DFT results

Q: What does DFT (r2SCAN) give for C3MnY3 (Cmcm, #63)?
A: The states at the Fermi level per eV per atom of its element (Y 4d) is 0.45, the states at the Fermi level per eV per atom of its element (Mn 3d) is 0.63 and the states at the Fermi level per eV per atom of its element (C 2p) is 0.14.

Q: What does DFT (r2SCAN) give for Ag5Al4 (C2/m, #12)?
A: The elastic constant (C11) is 131 GPa, the elastic constant (C12) is 84.7 GPa, the elastic constant (C13) is 81.2 GPa, the elastic constant (C22) is 142 GPa, the elastic constant (C23) is 88.0 GPa and the elastic constant (C33) is 149 GPa.